Calculations on the reaction NH3* → NH2* + H* on Ru(0001) precovered with 1.9 chd per nm² (1.59 nm² cell, chd: 1,3-cyclohexadiene) with optB88-vdW//rev-vdW-DF2 (remark: the same calculation in rev-vdW-DF2 missed its lab check on clean surfaces' barriers; the clean surface's cell may differ in width) yield a ΔE$_a$,app (covered − clean), with gas-phase reference states of 0.09 eV. With r2SCAN+rVV10//rev-vdW-DF2, we obtain for the dissociation of adsorbed HCOOH into adsorbed HCOO and H on O-precovered Mo(110) (10.7 O atoms per nm²) (supercell area of 1.12 nm²) (remark: the same calculation in rev-vdW-DF2 missed its lab check on clean surfaces' barriers; the layer has a lower arrangement that the search missed; counts from the reactant's rearranged layer; the top may be too high, as its layer is in a higher form than the reactant's) a ΔE$_a$,app (covered − clean), with gas-phase reference states of 1.04 eV.